Computed values

| Formula | Space group | Case | Method | Remark | ¹H Fermi contact coupling [MHz] | ¹H dipolar hyperfine coupling T (A∥ = a_iso + 2T) [MHz] | Spin density integrated over the atom's Voronoi cell [electrons] |
|---|---|---|---|---|---|---|---|
| 3C-SiC | F-43m | B on C's site next to interstitial H, 3C polytype, charge +1, spin 1/2, about C2v symmetry, nucleus: H with 1 B at 1.18 Å and 2 Si at 1.72 Å, part of the defect, 1.18 Å from the atom with the most spin | PBEsol on HSE06 geometries | probably depends on the cell's size | -5.92 | -2.79 | 0.007 |